Calculated properties

Formula, Symmetry, Theory, Magnetic anisotropy constant [MJ/m³], Magnetic anisotropy energy [meV per magnetic atom], Magnetic anisotropy field [T], Magnetic hardness parameter, Bound on the energy product [kJ/m³], Spin magnetisation [T]
CrSn2F6, "C2/c, No. 15", r2SCAN+SOC, 0.11, 0.087, 0.75, 1.03, 25, 0.35